Calculated properties

Q: What does DFT-HSE06 give for C_O point defect close to the interface of amorphous Al2O3 on amorphous InGaZnO4 (6.9 Å deep in a-InGaZnO4, measured from interface 1) (remark: one site in one model; one charge is only metastable; includes a wider rearrangement of the stack; an unsure charge correction; this method missed its lab check)?
A: The (+6/+5) charge transition level above the VBM of amorphous InGaZnO4 is 4.66 eV.

Task: estimate the LAK on r2SCAN geometries result for an O atom (bonded to 3 Ga; 3.19 Å from the defect) at interstitial H (charge +1; as a hydroxyl; nearest metals Ga at 2.4 Å, Ga at 2.4 Å, Ga at 2.4 Å, Ga at 2.5 Å and Ga at 2.9 Å) in amorphous gallium-zinc oxide (5:1 Ga:Zn) (remark: such values missed their lab check; a learned potential made the glass).
Answer: oxygen-17 quadrupolar coupling C_Q 5.67 MHz